Calculated properties

crystal & space group & case & theory & average outward relaxation of the first-neighbor shell around the defect [Å] & largest displacement magnitude among host-lattice atoms [Å] \\
\hline
Na$_6$AuCuO$_4$ & Cmmm & neutral sodium vacancy defect (site 2 of 4), 48-atom cell & DFT-PBE & 0.137 & 0.467 \\
TiSi2O6 & C222 & neutral O vacancy (next to 1 Si and 1 Ti), 36-atom cell & DFT-PBE & -0.261 & 0.345 \\
Nb$_2$CN & Imm2 & neutral niobium vacancy defect, 32-atom cell & DFT-PBE & 0.154 & 0.195 \\
WMoSSe3 & P3m1 & neutral W vacancy, under -2% of biaxial strain in the (0001) plane, 24-atom cell & PBE+D3(BJ) & -0.041 & 0.123 \\